According to r2SCAN+D3(BJ), As₂OSe₂ (C2/m, #12) has an average distance from the As site to its first coordination shell of 2.410 angstrom.
At the HSE level, As₂O₂S₃Sr₂ (C2/m, #12) shows an average distance from the As site to its first coordination shell of 1.737 angstrom.
According to GGA-PBEsol, CaMn2As2 (P21/m) (remark: doubtful) has an average distance from the As site to its first coordination shell of 2.579 angstrom.
At the r²SCAN level, ordered Ca₂Ta₀.₅Nb₀.₅As₃ (C2, #5) shows an average distance from the As site to its first coordination shell of 2.763 angstrom.